Computed values

Crystal; Symmetry; Case; expt.; Method; Remark; Result
Hf2TaNbC4; C2/m; +3% biaxial strain in the (001) plane; -; r²SCAN; -; "length of lattice vector a 11.01 angstrom; lattice constant b 3.307 angstrom; lattice parameter c 5.492 angstrom; ρ_calc 11.46 g/cm^3; average distance from each atom to its closest neighbor 2.251 angstrom; shortest Ta–X distance (X in the first shell) 2.233 angstrom"
orthorhombic SnHfO4; #65; 7.5 GPa; -; GW (G0W0@PBE); -; calculated band gap E_g 4.3 eV
Nb4AlTe8; F-43m; +1.5% biaxial strain in the (111) plane; -; GGA-PBEsol; -; "length of lattice vector a 11.12 angstrom; ρ_calc 6.851 g/cm^3; average distance from each atom to its closest neighbor 2.680 angstrom; shortest Te–X distance (X in the first shell) 2.635 angstrom; maximum distance from Te to its first-shell neighbors 2.994 angstrom; strain component in the direction normal to (111) -1.398 %"
monoclinic Ga2CoFe; #4; -; -; GGA-PBEsol; -; mean bond length between the Ga site and its 13 nearest neighbours 2.650 angstrom
Ge4Si; Imma; -3% biaxial strain in the (010) plane, other dimensions held; -; SevenNet-l3i5 (machine-learned potential); -; "strain energy 23.10 meV per atom; avg. in-plane stress (+ = tension) -5.795 GPa"
orthorhombic IrRuTi2O8; #35; -; -; GGA-PBE; -; maximum distance from Ti to its first-shell neighbors 2.035 angstrom
orthorhombic Ga3In2P2As3; #44; 1 GPa; -; LDA; -; hole effective mass m_h* harmonically averaged over directions 0.069 mₑ
tetragonal PbHfSr2O6; #123; 6 GPa; -; PET-OMat-S (machine-learned potential); -; single-crystal elastic constant C44 64.37 GPa
orthorhombic HfSiO4; #65; 3 GPa; HfSiO4 (zircon type (hafnon), I41/amd) at ambient pressure: density = 6.95 g/cm³ (synthetic); GGA-PBEsol; -; "length of lattice vector a 6.307 angstrom; lattice constant b 6.472 angstrom; lattice parameter c 2.936 angstrom; ρ_calc 7.499 g/cm^3; average distance from each atom to its closest neighbor 1.841 angstrom; shortest Si–X distance (X in the first shell) 1.760 angstrom"
Zn3Al2Ge3N8; Pm; -; -; GGA-PBEsol; -; "shortest Ge–X distance (X in the first shell) 1.768 angstrom; maximum distance from Ge to its first-shell neighbors 1.988 angstrom"
cubic SrTiO3; Pm-3m; +2% biaxial strain in the (001) plane, other dimensions held; -; GGA-PBE; -; "strain energy 12.20 meV per atom; avg. in-plane stress (+ = tension) 7.424 GPa"
tetragonal InAlLi2Te4; #82; -; -; r²SCAN; -; ΔE_f -0.8 eV per atom
rhombohedral PbSi5N8; #166; (0001) biaxial strain, ε = +4.5%; -; GGA-PBEsol; doubtful; static ε_r 19
orthorhombic NiCoFe2; #47; (001) biaxial strain, ε = -1%; -; EAM (force field); -; atomic volume 11 Å³ per atom
chalcopyrite SnCdAs2; -; -; -; revPBE; -; atomic volume 31 Å³ per atom
HfPtSe4; P-3m1; -; -; PBE+D3(BJ); -; ΔE_f -0.8 eV per atom
cubic Sn2LaNaO6; #225; -; -; r²SCAN; -; "ρ_calc 6.275 g/cm^3; average distance from each atom to its closest neighbor 2.183 angstrom; length of lattice vector a 8.064 angstrom; mean bond length between the Sn site and its 6 nearest neighbours 2.016 angstrom"
15R-SiC; -; -; electron mass = 1 m_e (15R); PBE+D3; -; electron effective mass 0.36 mₑ
hexagonal LiNaS2; #194; -; -; HSE06@PBE; -; calculated band gap E_g 2.0 eV
B1 KCl; -; 4 GPa; KCl (rock salt, Fm-3m) at ambient pressure: band gap = 8.7 eV (mostly low-temperature values); GGA-PBE; -; calculated minimum direct band gap 5.652 eV
rhombohedral Zn7CdTe8; #160; (0001) biaxial strain, ε = +2%; -; GGA-PBE; -; strain component in the direction normal to (0001) -1.139 %
CoCuAl3; I4mm; +2% biaxial strain in the (001) plane; -; revPBE; -; mean density of states in a window of roughly ±0.2 eV centred on E_F 0.395 states/eV per atom
trigonal ZnHgS2; #156; (0001) biaxial strain, ε = -3.6%; -; GGA-PBEsol; -; atomic volume 21 Å³ per atom
orthorhombic WTaO4; #65; 5 GPa; -; r²SCAN; doubtful; mean density of states in a window of roughly ±0.2 eV centred on E_F 0.407 states/eV per atom